compound, case, functional, remark, isotropic ¹⁴N hfcc [MHz], dipolar hyperfine coupling T of ¹⁴N (A∥ = A_iso + 2T) [MHz], ¹⁴N quadrupole coupling constant e²qQ/h [MHz], local spin population from Voronoi analysis [electrons]
AlN, "Ta substitutional on Al (Ta_Al), charge -1, spin 3/2, about Cs symmetry, nucleus: N with 4 Al at 1.85 to 1.91 Å, 3.53 Å from the atom with the most spin", PBEsol on HSE06 geometries, sensitive to the k-mesh, 12.6, 0.80, -0.18, 0.073